DFT results

Within rev-vdW-DF2, Ga₂GeI₈ [C2/m] is found to have a magnetic moment of 0.00 μB per atom.

Within r2SCAN+rVV10, InTaOCl₄ [C2] is found to have a magnetic moment of 0.00 μB per atom.

Within r2SCAN, K₃AsSeS₃ [R3c] is found to have a magnetic moment of 0.00 μB per atom.

Within r2SCAN, Zr₃AlN [Cmcm] is found to have a magnetic moment of 0.00 μB per atom.

potassium calcium carbonate fluoride (KCa(CO₃)F) [P6̄m2] was studied in r2SCAN, where its magnetic moment equals 0.00 μB per atom.

CaPb3Te4 [Pm-3m] was studied in r2SCAN, where its magnetic moment equals 0.00 μB per atom.

Within PBE, titanium diberyllide (TiBe₂) [Fd3̄m] is found to have a magnetic moment of 0.37 μB per atom.

NaTaB₂O₆ [Pmn2₁] was studied in r2SCAN, where its magnetic moment equals 0.00 μB per atom.

Within r2SCAN+rVV10, Tl₃BiTe₃ [R3c] is found to have a magnetic moment of 0.00 μB per atom.

LaTc₂Si₂ [I4/mmm] was studied in r2SCAN (remark: the magnetic order is undecided), where its magnetic moment equals 0.00 μB per atom.

NaSnF [P4/mmm] was studied in r2SCAN+rVV10, where its magnetic moment equals 0.00 μB per atom.

Within rev-vdW-DF2, rhenium ditelluride (ReTe₂) [P1̄] is found to have a magnetic moment of 0.00 μB per atom.

Within r2SCAN, CaAlB₄ [P6/mmm] is found to have a magnetic moment of 0.00 μB per atom.

KTl3Ca4F12 [Pm] was studied in r2SCAN, where its magnetic moment equals 0.00 μB per atom.

Within r2SCAN, CsIr₂P₂ [I4/mmm] is found to have a magnetic moment of 0.00 μB per atom.

Within r2SCAN, TlIn₅S₈ [Cm] is found to have a magnetic moment of 0.00 μB per atom.